First-principles data

r²SCAN+SOC gives cadmium incorporated on the aluminum sublattice (CdAl) (next to 5 Al, 4 Ni, 4 Ru and 1 Ti) in tetragonal TiRu2NiAl2 (P4mm, #99) (1 of 8 replaced) a DOS near EF (about ±0.4 eV) of 0.420 states/eV per atom.
DFT (PBEsol) gives hexagonal ZrTi2N3 (P-62c, #190) a theoretical electronic band gap of 0.00 eV.
r2SCAN meta-GGA gives the (10-11) facet of rhombohedral Pd2Ni2Zn3 (R-3m, #166) (10.5 Å thick) a DOS near EF (about ±0.2 eV) of 0.471 states/eV per atom.
r2SCAN meta-GGA predicts that cubic GeC2N4 (Pn-3m, #224) (remark: doubtful: the cell is unstable against strain in DFT) has an elastic stiffness constant C11 of 86.74 GPa, an elastic stiffness constant C12 of 106.4 GPa and an elastic stiffness constant C44 of -29.23 GPa.